DFT results

Compound, Space group, Functional, Electronic DOS in a window of about ±0.2 eV centered on the Fermi energy [states/eV per atom]
Ge₂Pd₂Pt, "Cmc2₁, No. 36", HSE06, 0.261